Simulation summary

PET-OMat-S (machine-learned potential) run on LaScNi₂Si₂ (P3̄m1), (112̄0) surface, 6.2 Å film finished: surface energy = 1.45 J/m²
PBEsol run on RhNi₄Cu₄ (I4/mmm), (100) surface, 7.6 Å film finished: theoretical band gap = 0.00 eV